Calculated properties

* Bi2InSbSe6 in Pm: HSE06 highest zone-centre vibration of the computed cell 205.5 cm⁻¹, energy of mixing from BiSbSe3 and BiInSe3 in the P21/m structure 9.568 meV/atom
* cubic ordered Mg0.25Hg0.75Te in P-43m: PBEsol highest zone-centre vibration of the computed cell 240.6 cm⁻¹, energy of mixing from HgTe and MgTe in the F-43m structure 12.73 meV/atom
* orthorhombic I4Li3Tl in Cmmm: PET-MAD-S 1.6+D3(BJ) (machine-learned potential) highest zone-centre vibration of the computed cell 251.1 cm⁻¹
* ZnC4H4Se4 in C2: r²SCAN highest zone-centre vibration of the computed cell 3067 cm⁻¹
* NaMnSb in P4/nmm, -1.5% uniaxial strain along [100]: PBEsol highest zone-centre vibration of the computed cell 204.5 cm⁻¹, largest spin moment on one atom 3.876 μB, energy relative to the unstrained cell 0.873 meV/atom, uniaxial stress, positive in tension -0.746 GPa; vs experimental value: unstrained NaMnSb (PbFCl type, P4/nmm): ordered moment = 4.08 μB (for Mn, extrapolated to 0 K)
* Cs2RhF5 in P4/mmm: r²SCAN highest zone-centre vibration of the computed cell 513.6 cm⁻¹
* WPt in Pmma: EAM (force field) highest zone-centre vibration of the computed cell 149.4 cm⁻¹
* tetragonal Cs2H2Pt in I4/mmm: PBEsol highest zone-centre vibration of the computed cell 1973 cm⁻¹
* orthorhombic AgGaSTe in I212121: r²SCAN highest zone-centre vibration of the computed cell 322.3 cm⁻¹
* orthorhombic MgNiO2 in Pmmm, uniaxial [001] strain of -4.5%, laterally clamped: rigid-ion Morse (force field) highest zone-centre vibration of the computed cell 762.6 cm⁻¹, energy relative to the unstrained cell 23.43 meV/atom, uniaxial stress, positive in tension -19.84 GPa
* monoclinic ordered Al0.5In0.5NbO4 in P2: HSE06 highest zone-centre vibration of the computed cell 838.7 cm⁻¹, energy of mixing from InNbO4 and AlNbO4 in the P2/c structure 31.42 meV/atom
* orthorhombic CaLuRh2 in Cmmm: PET-OMAD-S (machine-learned potential) highest zone-centre vibration of the computed cell 228.1 cm⁻¹
* monoclinic Sb2Sn2Te5 in Cm: PBEsol (remark: doubtful: differences from other cells or methods may come from unequal k-meshes, smearings or other settings) highest zone-centre vibration of the computed cell 124.9 cm⁻¹
* orthorhombic CoNbPd in Imm2: PET-OMat-S (machine-learned potential) (remark: doubtful) highest zone-centre vibration of the computed cell 215.6 cm⁻¹
* rhombohedral CoIr3Sb4Te4 in R3: HSE06 highest zone-centre vibration of the computed cell 248.1 cm⁻¹, energy of mixing from IrSbTe and CoSbTe in the P213 structure 6.396 meV/atom
* TaW3V4Ge4 in I4mm: MACE-MPA-0 (machine-learned potential) highest zone-centre vibration of the computed cell 285.1 cm⁻¹
* monoclinic Ba2Cd in C2/m: PET-MAD-S 1.6 (machine-learned potential) highest zone-centre vibration of the computed cell 91.36 cm⁻¹
* tetragonal ordered Ta0.5Nb0.5CoSi0.75Ge0.25 in I-42m: r²SCAN highest zone-centre vibration of the computed cell 373.0 cm⁻¹, energy of mixing from TaNbCo2Si2 and TaNbCo2Ge2 in the P-4m2 structure -1.433 meV/atom
* tetragonal AlBaGaSe4 in P4/nbm: r²SCAN highest zone-centre vibration of the computed cell 396.9 cm⁻¹
* tetragonal AsNY2 in P4/mmm: vdW-DF2 highest zone-centre vibration of the computed cell 267.1 cm⁻¹
* HfZrTiSe4S2 in Cm: r2SCAN+D3(BJ) highest zone-centre vibration of the computed cell 327.4 cm⁻¹
* cubic Ac4Cl4S3Se in P-43m: r²SCAN highest zone-centre vibration of the computed cell 249.2 cm⁻¹, energy of mixing from AcSCl and AcSeCl in the F-43m structure 2.473 meV/atom
* tetragonal Ag2GeSe4Zn in I-42m: PBEsol highest zone-centre vibration of the computed cell 263.9 cm⁻¹
* tetragonal AlBrCs2F5Na in I4mm: PBEsol highest zone-centre vibration of the computed cell 575.6 cm⁻¹
* rhombohedral AlCl6Ru in R-3m, uniaxial [0001] strain of +2%: optPBE-vdW (remark: not the ground state) highest zone-centre vibration of the computed cell 374.1 cm⁻¹, largest spin moment on one atom 0.778 μB, energy relative to the unstrained cell 2.110 meV/atom, uniaxial stress, positive in tension 1.279 GPa
* cubic CsF3Ta in Pm-3m: PBEsol (remark: doubtful: the cells may be in different spin or electronic states, so their differences needn't come from the stated change) highest zone-centre vibration of the computed cell 416.9 cm⁻¹
* tetragonal BiO2SeY in I4mm: r²SCAN highest zone-centre vibration of the computed cell 564.9 cm⁻¹
* RbK2Nb3O9 in P3m1: r²SCAN highest zone-centre vibration of the computed cell 875.2 cm⁻¹, energy of mixing from KNbO3 and RbNbO3 in the R3m structure 2.388 meV/atom
* monoclinic Al2MgSSe3 in Cm: r2SCAN+D3(BJ)-ATM highest zone-centre vibration of the computed cell 446.4 cm⁻¹, energy of mixing from MgAl2Se4 and MgAl2S4 in the P-42m structure 4.296 meV/atom
* tetragonal KNaTe2Zn in I-4m2: r2SCAN+D3(BJ)-ATM highest zone-centre vibration of the computed cell 251.6 cm⁻¹
* orthorhombic Ca2Se4Sn in Pbam: r²SCAN highest zone-centre vibration of the computed cell 239.9 cm⁻¹
* monoclinic MgO2V in C2/m, uniaxial [100] strain of +1%: MACE-MPA-0+D3(BJ) (machine-learned potential) highest zone-centre vibration of the computed cell 477.5 cm⁻¹, energy relative to the unstrained cell 0.640 meV/atom, uniaxial stress, positive in tension 1.987 GPa